Relaxed structures from a DFT study of OH adsorbed on fluorinated hexagonal La2O3(0001), with 15.0 F per nm²

They can include metastable forms and reference structures, such as a clean host or a free molecule. Learned potentials proposed many of the starting structures, and made any amorphous part.

A slab (F18HLa36O46, net moment 1 μB), relaxed in r2SCAN+rVV10 with the first 45 atoms held:
101
Lattice="11.7859 0 0 -5.893 10.2069 0 0 0 28" pbc="T T F"
O 1.963 1.134 5
O 5.891 1.134 5
O 9.82 1.134 5
O -0.001 4.536 5
O 3.927 4.536 5
O 7.856 4.536 5
O -1.966 7.938 5
O 1.963 7.938 5
O 5.891 7.938 5
La -0.001 2.267 5.603
La 3.928 2.267 5.603
La 7.856 2.267 5.603
La -1.965 5.67 5.603
La 1.963 5.67 5.603
La 5.892 5.67 5.603
La -3.93 9.072 5.603
La -0.001 9.072 5.603
La 3.928 9.072 5.603
O 3.926 0 7.106
O 7.855 0 7.106
O 11.784 0 7.106
O 1.962 3.402 7.106
O 5.891 3.402 7.106
O 9.82 3.402 7.106
O -0.002 6.805 7.106
O 3.926 6.805 7.106
O 7.855 6.805 7.106
La 1.96 1.131 8.585
La 5.888 1.131 8.585
La 9.817 1.131 8.585
La -0.005 4.533 8.585
La 3.924 4.533 8.585
La 7.853 4.533 8.585
La -1.969 7.936 8.585
La 1.96 7.936 8.585
La 5.888 7.936 8.585
O -0.004 2.265 9.241
O 3.924 2.265 9.241
O 7.853 2.265 9.241
O -1.968 5.668 9.241
O 1.96 5.668 9.241
O 5.889 5.668 9.241
O -3.933 9.07 9.241
O -0.004 9.07 9.241
O 3.924 9.07 9.241
O 1.984 1.134 10.942
O -2.015 7.902 10.956
O 5.866 7.984 10.952
O 9.729 1.061 11.082
O 5.889 1.266 11.1
O -0.019 4.53 11.144
O 7.934 4.464 11.136
O 3.959 4.521 11.182
O 1.974 7.935 11.182
La 0.047 2.149 11.714
La 3.837 2.25 11.687
La 7.876 2.235 11.737
La -1.924 5.751 11.701
La 5.98 5.795 11.728
La 3.963 8.997 11.704
La -3.926 9.078 11.719
La 1.962 5.657 11.759
La -0.126 9.114 11.795
O 1.71 2.969 13.191
O 4.463 6.815 13.238
O -0.35 7.166 13.205
O -4.075 7.217 13.336
O -2.238 9.979 13.292
O -5.535 10.18 13.303
O -1.402 2.735 13.53
F 6.221 4.369 13.691
O 1.053 9.991 13.661
F 4.378 2.468 14.077
F -2.191 5.172 14.136
O 1.968 5.681 14.142
F 3.676 9.399 14.148
F 7.871 2.397 14.239
La 2.227 1.145 14.735
La -2.123 7.707 14.751
La 5.794 8.173 14.755
La 0.234 4.296 14.863
La 4.027 4.923 14.919
La 1.591 7.941 14.859
La 6.023 1.044 15.398
La 9.776 1.22 15.534
F -3.921 9.095 15.634
La 7.779 4.442 15.672
F 0.23 2.005 15.775
F 2.331 3.577 15.918
F 6.022 6.046 15.861
F -0.093 6.388 15.912
F 3.606 7.088 15.931
F -0.435 8.974 15.856
F 5.638 3.452 16.171
F -1.784 3.59 16.196
F 3.913 0.952 16.337
O 2.084 9.889 16.349
F 5.165 9.758 16.415
F -3.101 6.381 16.456
F 7.874 2.271 16.755
H 2.085 9.805 17.308

A slab (F18HLa36O46, net moment 1 μB), relaxed in r2SCAN+rVV10 with the first 45 atoms held:
101
Lattice="11.7859 0 0 -5.893 10.2069 0 0 0 28" pbc="T T F"
O 1.963 1.134 5
O 5.891 1.134 5
O 9.82 1.134 5
O -0.001 4.536 5
O 3.927 4.536 5
O 7.856 4.536 5
O -1.966 7.938 5
O 1.963 7.938 5
O 5.891 7.938 5
La -0.001 2.267 5.603
La 3.928 2.267 5.603
La 7.856 2.267 5.603
La -1.965 5.67 5.603
La 1.963 5.67 5.603
La 5.892 5.67 5.603
La -3.93 9.072 5.603
La -0.001 9.072 5.603
La 3.928 9.072 5.603
O 3.926 0 7.106
O 7.855 0 7.106
O 11.784 0 7.106
O 1.962 3.402 7.106
O 5.891 3.402 7.106
O 9.82 3.402 7.106
O -0.002 6.805 7.106
O 3.926 6.805 7.106
O 7.855 6.805 7.106
La 1.96 1.131 8.585
La 5.888 1.131 8.585
La 9.817 1.131 8.585
La -0.005 4.533 8.585
La 3.924 4.533 8.585
La 7.853 4.533 8.585
La -1.969 7.936 8.585
La 1.96 7.936 8.585
La 5.888 7.936 8.585
O -0.004 2.265 9.241
O 3.924 2.265 9.241
O 7.853 2.265 9.241
O -1.968 5.668 9.241
O 1.96 5.668 9.241
O 5.889 5.668 9.241
O -3.933 9.07 9.241
O -0.004 9.07 9.241
O 3.924 9.07 9.241
O 1.99 1.131 10.94
O -2.018 7.903 10.953
O 5.867 7.986 10.955
O 9.727 1.065 11.085
O 5.889 1.272 11.093
O 7.937 4.457 11.142
O -0.027 4.527 11.155
O 3.959 4.524 11.183
O 1.977 7.931 11.181
La 0.051 2.146 11.714
La 7.871 2.224 11.749
La 3.836 2.252 11.683
La -1.931 5.755 11.702
La 5.983 5.794 11.725
La 3.96 8.999 11.707
La -3.923 9.078 11.717
La 1.958 5.653 11.76
La -0.124 9.117 11.786
O 1.718 2.971 13.195
O 4.47 6.816 13.237
O -0.343 7.182 13.205
O -4.062 7.214 13.334
O -2.233 9.972 13.299
O -5.521 10.188 13.304
O -1.365 2.662 13.604
O 1.06 10.01 13.618
F 6.233 4.354 13.681
F 4.39 2.458 14.073
F -2.172 5.158 14.128
O 1.965 5.689 14.139
F 3.692 9.403 14.156
F 7.899 2.395 14.283
La 2.235 1.147 14.737
La -2.111 7.713 14.752
La 1.6 7.941 14.843
La 5.802 8.171 14.755
La 0.24 4.283 14.879
La 4.032 4.926 14.909
La 6.033 1.048 15.38
La 9.79 1.214 15.588
F -3.915 9.096 15.634
La 7.786 4.444 15.678
F 0.254 1.993 15.821
F -0.389 8.979 15.849
F 2.345 3.582 15.921
F 6.028 6.049 15.856
F -0.09 6.392 15.9
F 3.609 7.096 15.916
F 5.61 3.475 16.162
F -1.757 3.614 16.217
F 3.929 0.938 16.332
F 2.083 9.888 16.253
F 5.165 9.728 16.432
F -3.094 6.386 16.454
O 7.857 2.235 16.823
H 7.754 2.091 17.768

A slab (F18HLa36O46, net moment 1 μB), relaxed in r2SCAN+rVV10 with the first 45 atoms held:
101
Lattice="11.7859 0 0 -5.893 10.2069 0 0 0 28" pbc="T T F"
O 1.963 1.134 5
O 5.891 1.134 5
O 9.82 1.134 5
O -0.001 4.536 5
O 3.927 4.536 5
O 7.856 4.536 5
O -1.966 7.938 5
O 1.963 7.938 5
O 5.891 7.938 5
La -0.001 2.267 5.603
La 3.928 2.267 5.603
La 7.856 2.267 5.603
La -1.965 5.67 5.603
La 1.963 5.67 5.603
La 5.892 5.67 5.603
La -3.93 9.072 5.603
La -0.001 9.072 5.603
La 3.928 9.072 5.603
O 3.926 0 7.106
O 7.855 0 7.106
O 11.784 0 7.106
O 1.962 3.402 7.106
O 5.891 3.402 7.106
O 9.82 3.402 7.106
O -0.002 6.805 7.106
O 3.926 6.805 7.106
O 7.855 6.805 7.106
La 1.96 1.131 8.585
La 5.888 1.131 8.585
La 9.817 1.131 8.585
La -0.005 4.533 8.585
La 3.924 4.533 8.585
La 7.853 4.533 8.585
La -1.969 7.936 8.585
La 1.96 7.936 8.585
La 5.888 7.936 8.585
O -0.004 2.265 9.241
O 3.924 2.265 9.241
O 7.853 2.265 9.241
O -1.968 5.668 9.241
O 1.96 5.668 9.241
O 5.889 5.668 9.241
O -3.933 9.07 9.241
O -0.004 9.07 9.241
O 3.924 9.07 9.241
O 2.003 1.125 10.946
O 5.876 7.989 10.947
O -1.989 7.899 10.955
O 9.713 1.059 11.098
O 5.895 1.239 11.091
O 7.941 4.473 11.142
O 3.969 4.528 11.176
O -0.02 4.554 11.171
O 1.959 7.939 11.154
La 3.825 2.248 11.691
La 7.869 2.233 11.74
La -1.928 5.733 11.717
La 5.979 5.804 11.723
La 3.959 8.991 11.684
La -3.931 9.092 11.719
La -0.138 9.084 11.713
La 0.023 2.15 11.799
La 1.973 5.645 11.758
O 1.813 2.972 13.182
O 4.444 6.835 13.22
O -0.292 7.265 13.219
O -4.059 7.229 13.331
O -2.18 9.962 13.289
O -5.493 10.151 13.33
O 1.146 10.116 13.495
O -1.273 2.75 13.686
F 6.204 4.387 13.682
F 4.446 2.43 14.109
O 1.958 5.71 14.14
F 3.582 9.434 14.077
F 7.792 2.4 14.242
F -2.155 5.308 14.173
La 2.241 1.175 14.745
La 5.792 8.217 14.735
La -2.117 7.77 14.751
La 0.187 4.264 14.865
La 4.023 4.936 14.896
La 1.595 7.885 14.874
La 9.858 1.351 15.417
La 6.026 1.186 15.563
La 7.816 4.515 15.635
F -3.914 9.135 15.642
F 6.015 6.073 15.827
F -0.364 9.071 15.774
F 0.323 2.004 15.893
F 2.373 3.59 15.91
F -0.086 6.453 15.911
F 3.578 7.094 15.935
F 2.051 10.032 16.088
F 5.637 3.516 16.215
F 5.102 9.771 16.342
F 3.918 0.981 16.404
O -1.735 3.722 16.391
F -3.143 6.469 16.463
F 7.844 2.312 16.756
H -1.61 3.747 17.346

A slab (F18HLa36O46, net moment 1 μB), relaxed in r2SCAN+rVV10 with the first 45 atoms held:
101
Lattice="11.7859 0 0 -5.893 10.2069 0 0 0 28" pbc="T T F"
O 1.963 1.134 5
O 5.891 1.134 5
O 9.82 1.134 5
O -0.001 4.536 5
O 3.927 4.536 5
O 7.856 4.536 5
O -1.966 7.938 5
O 1.963 7.938 5
O 5.891 7.938 5
La -0.001 2.267 5.603
La 3.928 2.267 5.603
La 7.856 2.267 5.603
La -1.965 5.67 5.603
La 1.963 5.67 5.603
La 5.892 5.67 5.603
La -3.93 9.072 5.603
La -0.001 9.072 5.603
La 3.928 9.072 5.603
O 3.926 0 7.106
O 7.855 0 7.106
O 11.784 0 7.106
O 1.962 3.402 7.106
O 5.891 3.402 7.106
O 9.82 3.402 7.106
O -0.002 6.805 7.106
O 3.926 6.805 7.106
O 7.855 6.805 7.106
La 1.96 1.131 8.585
La 5.888 1.131 8.585
La 9.817 1.131 8.585
La -0.005 4.533 8.585
La 3.924 4.533 8.585
La 7.853 4.533 8.585
La -1.969 7.936 8.585
La 1.96 7.936 8.585
La 5.888 7.936 8.585
O -0.004 2.265 9.241
O 3.924 2.265 9.241
O 7.853 2.265 9.241
O -1.968 5.668 9.241
O 1.96 5.668 9.241
O 5.889 5.668 9.241
O -3.933 9.07 9.241
O -0.004 9.07 9.241
O 3.924 9.07 9.241
O 2.002 1.125 10.948
O 5.873 7.99 10.949
O -1.987 7.899 10.952
O 9.715 1.063 11.106
O 5.894 1.238 11.086
O 7.942 4.472 11.142
O -0.024 4.549 11.17
O 3.971 4.53 11.178
O 1.96 7.936 11.155
La 7.862 2.229 11.737
La 3.828 2.25 11.687
La -1.93 5.736 11.718
La 5.982 5.806 11.725
La 3.954 8.99 11.687
La -3.929 9.089 11.716
La -0.136 9.084 11.713
La 0.029 2.153 11.801
La 1.968 5.639 11.764
O 1.828 2.984 13.184
O 4.445 6.84 13.223
O -0.29 7.267 13.216
O -4.047 7.224 13.321
O -2.171 9.954 13.276
O -5.472 10.147 13.346
O 1.164 10.122 13.479
O -1.19 2.705 13.735
F 6.223 4.399 13.694
F 4.465 2.432 14.096
O 1.952 5.703 14.145
F 3.592 9.442 14.082
F 7.818 2.409 14.235
F -2.15 5.289 14.171
La 2.238 1.172 14.717
La -2.117 7.765 14.743
La 5.793 8.217 14.744
La 0.196 4.25 14.904
La 4.03 4.937 14.891
La 1.595 7.878 14.872
La 9.866 1.334 15.45
La 6.031 1.185 15.551
F -3.912 9.133 15.645
La 7.818 4.51 15.656
F 6.019 6.074 15.833
F -0.368 9.074 15.756
F 2.41 3.617 15.947
F -0.096 6.451 15.91
F 3.574 7.085 15.933
O 0.33 2.008 16.052
F 2.037 10.021 16.092
F 5.645 3.508 16.217
F -1.8 3.712 16.322
F 3.915 0.988 16.387
F 5.052 9.704 16.382
F -3.127 6.462 16.458
F 7.867 2.309 16.743
H 0.589 2.033 16.98
